Computed values

## tetragonal Mn<sub>3</sub>CN (I4mm, No. 107)
DFT (r2SCAN) results
atomic volume: 10.3 Å^3/atom

## tetragonal Sc<sub>3</sub>Co<sub>2</sub>Cd (P4/mmm, No. 123)
DFT (r2SCAN) results
atomic volume: 17.7 Å^3/atom

## RbSbAs (C2/m)
r2SCAN+rVV10 results
atomic volume: 35.0 Å^3/atom

## trigonal BiMnNbO<sub>6</sub> (P312, No. 149)
DFT (r2SCAN) results
atomic volume: 12.6 Å^3/atom